First-principles data

Formula, Symmetry, Case, Method, Remark, Result
Hf-Au-In compound Hf2Au2In, P4_2/mnm, -, PBEsol, -, density of states N(E) averaged over approximately E_F ± 0.4 eV 0.547 states/eV per atom; Hill shear modulus 63.87 GPa; E_Hill 167.5 GPa; C11 208.9 GPa; C12 108.3 GPa; C13 115.2 GPa
manganese rhodium germanide Mn2Rh3Ge, P-3m1, "point defect Mn_Rh^0 (next to 2 Ge and 6 Mn), calculated in a cell of 36 atoms", PBEsol, -, density of states N(E) averaged over approximately E_F ± 0.4 eV 0.462 states/eV per atom; spin polarization near the Fermi level 57.53 %; total spin moment per cell 51.97 μ_B; largest local magnetic moment (spin contribution) 3.633 μ_B
Ca-Bi compound CaBi, P4/mmm, "point defect C_i^0, calculated in a cell of 32 atoms", r²SCAN, doubtful, density of states N(E) averaged over approximately E_F ± 0.4 eV 0.352 states/eV per atom
zirconium copper silicide Zr3Cu4Si4, C2/m, "point defect Ta_Zr (12-fold site), substituted fraction x = 1/9", HSE06, -, density of states N(E) averaged over approximately E_F ± 0.4 eV 0.337 states/eV per atom
Fe4IrCoSi2, P-4m2, -, HSE06, -, density of states N(E) averaged over approximately E_F ± 0.4 eV 0.232 states/eV per atom; spin polarization near the Fermi level 23.91 %; largest local magnetic moment (spin contribution) 3.185 μ_B
MoSi3C4, Pmm2, -, LDA, -, density of states N(E) averaged over approximately E_F ± 0.4 eV 0.304 states/eV per atom
Hf2CSn, R-3m, "substitutional vanadium on the Hf site, substituted fraction x = 1/14", r²SCAN, -, density of states N(E) averaged over approximately E_F ± 0.4 eV 0.473 states/eV per atom
Nb-Ru-Cu compound NbRuCu4, F-43m, "point defect Pd_Ru, with 25% palladium", r²SCAN, -, density of states N(E) averaged over approximately E_F ± 0.4 eV 0.490 states/eV per atom
barium rhodium germanide BaRh2Ge2, I4/mmm, -, LDA, -, density of states N(E) averaged over approximately E_F ± 0.4 eV 0.365 states/eV per atom
Ga3B5N4As4, Cm, "point defect As_Ga^0 (next to 1 N), calculated in a cell of 32 atoms", HSE12s, doubtful, density of states N(E) averaged over approximately E_F ± 0.4 eV 0.063 states/eV per atom
Ti2V2GeSi, P4mm, "point defect Va_Ge^0, calculated in a cell of 24 atoms", vdW-DF3-opt2, -, density of states N(E) averaged over approximately E_F ± 0.4 eV 0.800 states/eV per atom
cobalt gallium germanide Co2Ga2Ge, P-3m1, "point defect Sn_Ga, substituted fraction x = 1/12", PBEsol, -, density of states N(E) averaged over approximately E_F ± 0.4 eV 0.609 states/eV per atom
lanthanum rhodium phosphide LaRh2P2, P3_221, "point defect P_i^0, calculated in a cell of 30 atoms", SCAN+rVV10, -, density of states N(E) averaged over approximately E_F ± 0.4 eV 0.438 states/eV per atom
Sc4SiTe3, I4/mmm, "point defect P_Te (site 1 of 2), substituted fraction x = 1/15", LDA, -, density of states N(E) averaged over approximately E_F ± 0.4 eV 0.456 states/eV per atom
hafnium telluride Hf3Te, P1, "point defect Se_Te, substituted fraction x = 1/8", r2SCAN+SOC, -, density of states N(E) averaged over approximately E_F ± 0.4 eV 0.607 states/eV per atom
tantalum molybdenum gallium carbide TaMo7Ga4C4, C2/m, close dopant pair, HSE06, -, density of states N(E) averaged over approximately E_F ± 0.4 eV 0.446 states/eV per atom